1. O-site N in amorphous In-Zn mixed oxide ([In]:[Zn] = 5:1), threefold O site in the pristine host, with Zn at 1.90 Å and In at 2.09 and 2.22 Å: hybrid DFT (HSE06) (remark: a learned potential made the glass; not checked against measurements, and a related check on crystals missed; a single hole may be bound too weakly; one site in one model) effective U of the defect 0.21 eV
2. single Sc atom on freestanding 1H-TaS$_2$ monolayer with an S divacancy formed by removing the top and bottom S atoms of one column, at the highest point of the minimum-energy path through the sheet: rev-vdW-DF2 deformation energy of the sheet 3.03 eV